Simulation summary

At the PBEsol level, K2Li4SbAs (Pmm2, no. 25) shows a density of 2.516 g cm⁻³, a mean nearest-neighbour (NN) spacing of 2.812 angstrom, a lattice parameter a of 4.600 angstrom, a lattice constant b of 6.775 angstrom, a lattice parameter c of 6.408 angstrom and an average distance from As to its 6 nearest neighbors of 2.645 angstrom.
According to r²SCAN, Zr8Ga2BC (P422, no. 89) has a density of 6.827 g cm⁻³, a mean nearest-neighbour (NN) spacing of 2.604 angstrom, a lattice parameter a of 6.331 angstrom, a lattice parameter c of 5.414 angstrom, an average distance from B to its 10 nearest neighbors of 2.618 angstrom and an average distance from C to its 10 nearest neighbors of 2.607 angstrom.
At the HSE06 level, Na4Lu4SeS7 (R3m) shows a density of 5.105 g cm⁻³, a mean nearest-neighbour (NN) spacing of 2.752 angstrom, a lattice parameter a of 7.843 angstrom, a lattice parameter c of 20.06 angstrom, an average distance from Se to its 6 nearest neighbors of 2.852 angstrom and an average distance from S to its 6 nearest neighbors of 2.813 angstrom.
According to HSE06, Cu3VSTe3 (R3m) has a density of 5.451 g cm⁻³, a mean nearest-neighbour (NN) spacing of 2.355 angstrom, a lattice parameter a of 8.112 angstrom, a lattice parameter c of 10.53 angstrom and an average distance from Te to its 4 nearest neighbors of 2.570 angstrom.
According to r²SCAN, Ca4Nb4SnGe3 (calcium niobium tin germanide) (Amm2, no. 38) has a density of 5.286 g cm⁻³, a mean nearest-neighbour (NN) spacing of 2.873 angstrom, a lattice parameter a of 5.770 angstrom, a lattice constant b of 5.768 angstrom, a lattice parameter c of 16.40 angstrom and an average distance from Ge to its 9 nearest neighbors of 2.962 angstrom.
According to r²SCAN, In8TeSeS2 (Cm) has a density of 6.071 g cm⁻³, a mean nearest-neighbour (NN) spacing of 2.849 angstrom, a lattice parameter a of 12.74 angstrom, a lattice constant b of 4.139 angstrom, a lattice parameter c of 12.34 angstrom and an angle β between the conventional lattice vectors a and c of 90.21 deg.
At the r²SCAN level, Ti6V6MnCu2 intermetallic (Fmmm, no. 69) shows a density of 6.057 g cm⁻³, a mean nearest-neighbour (NN) spacing of 2.564 angstrom, a lattice parameter a of 4.317 angstrom, a lattice constant b of 12.91 angstrom, a lattice parameter c of 15.24 angstrom and an average distance from Mn to its 8 nearest neighbors of 2.605 angstrom.
At the r²SCAN level, Mg2Hg2Te3Se (Pm, no. 6) shows a density of 5.795 g cm⁻³, a mean nearest-neighbour (NN) spacing of 2.721 angstrom, a lattice parameter a of 6.375 angstrom, a lattice constant b of 4.538 angstrom, a lattice parameter c of 9.028 angstrom and an angle β between the conventional lattice vectors a and c of 90.02 deg.
According to r²SCAN, Zr6Ga2P (zirconium gallium phosphide) (P-62m, no. 189) has a density of 6.614 g cm⁻³, a mean nearest-neighbour (NN) spacing of 2.797 angstrom, a lattice parameter a of 7.461 angstrom, a lattice parameter c of 3.738 angstrom and an average distance from Ga to its 9 nearest neighbors of 2.912 angstrom.
At the HSE06+D3 level, InAlGaSe3 (indium aluminum gallium selenide) (Cm, no. 8) shows a density of 4.630 g cm⁻³, a mean nearest-neighbour (NN) spacing of 2.472 angstrom, a lattice parameter a of 17.18 angstrom, a lattice constant b of 3.828 angstrom, a lattice parameter c of 10.20 angstrom and an angle β between the conventional lattice vectors a and c of 106.3 deg.
At the PBEsol level, Eu2Zn4Si3Ge (Amm2, no. 38) shows a density of 6.739 g cm⁻³, a mean nearest-neighbour (NN) spacing of 2.573 angstrom, a lattice parameter a of 5.886 angstrom, a lattice constant b of 5.890 angstrom, a lattice parameter c of 10.27 angstrom and an average distance from Si to its 5 nearest neighbors of 2.460 angstrom.
According to r²SCAN, HfTi2Fe3IrRh2Ga3 (Cm, no. 8) has a density of 10.74 g cm⁻³, a mean nearest-neighbour (NN) spacing of 2.568 angstrom, a lattice parameter a of 14.07 angstrom, a lattice constant b of 4.242 angstrom, a lattice parameter c of 6.006 angstrom and an angle β between the conventional lattice vectors a and c of 115.2 deg.